First-principles data

wurtzite aluminum nitride [P6_3mc], complex formed by calcium at the aluminum position and an aluminum vacancy, net spin 0 μB at charge 0 and 1 μB at charge -1 by HSE06 (remark: a lower electronic state was found; such values missed their lab check) => emission bandwidth at 0 K for electron capture by a center of charge 0 0.64 eV, spectral width of the emission at T = 0 K (h⁺ capture, initial q = -1) 0.56 eV
TiF4(g) + 2 Si2Cl6(g) + 6 H2(g) → TiSi2(s) + 2 SiF2(g) + 12 HCl(g) by ωB97M-V with measured sublimation enthalpies and rev-vdW-DF2's formation energy of the solid (remark: this method missed its lab check) => ΔH_298K for the reaction 9.84 eV
a-SiBCN containing 8 at.% H (Si28B24N54C8H10 cell), reaction Si-N + CH3OH → Si-OCH3 + H-N of one molecule with one Si-N bond, at one 1.84 Å bond picked for a low transition state and for a low product, with the attacked Si bonded to 4 N, and the leaving N to 3 Si at angles of 108° and 129° to the bond by rev-vdW-DF2 on r2SCAN+rVV10 geometries (remark: barely checked against measurements; the glass is a bond-switching model; this glass's gap and easiest reactions may be those of defects; probably about 0.2 eV too low, to judge by coupled cluster on molecules) => ΔE‡ (relative to the separated gas molecule and glass) -0.49 eV, activation energy E_a from the lowest-energy pre-reaction state at the bond 0.45 eV
a-Ru36Si24O40, melt-quenched by PBEsol (remark: its elements have begun to separate, so it may depend on the cell's size; a learned potential made the glass) => density (ρ) 5.97 g/cm3
pentatitanium trisilicide [P6_3/mcm], diffusion of interstitial sulfur by RPBE on rescaled r2SCAN geometries (remark: not checked against measurements; a lower path may have been missed) => migration energy E_m along [001] excluding zero-point energy 3.10 eV, diffusion barrier along [001] with r2SCAN zero-point correction 3.09 eV
α-cristobalite SiO2(101) with 4.9 Q³ silanols/nm², C atom (in a molecule with no bond to the surface; bonded to 3 F and C; one of 2 alike) of intact adsorbed hexafluoroacetylacetone (enol), coverage 0.61 per nm² by HSE06 ΔSCF on r2SCAN+rVV10 geometries (remark: not checked against measurements) => C 1s chemical shift relative to C bonded to 3 F and C in gas-phase Hhfac, mean of 2 such atoms -0.13 eV
tungsten [Im-3m], periodically ordered alloy containing 1 Au_W per 16 W lattice sites, neutral W15Au cell of symmetry Pm-3m, in tension along [100], other stresses relaxed by RPBE => tensile stress (true) at 15% extension 18.6 GPa, tensile stress (true) at 17.5% extension 18.0 GPa
single Ta adatom on graphene under 3% of biaxial tension by r2SCAN+rVV10 => nearest-neighbour distance to C at the preferred adsorption site 2.38 Å, vertical distance above the outermost atom of the clean surface, at the minimum-energy site 1.84 Å, net atomic charge from Bader analysis at the most stable site 0.85 e, absolute value of the Hirshfeld-projected spin moment on the adatom, most stable site 2.97 μ_B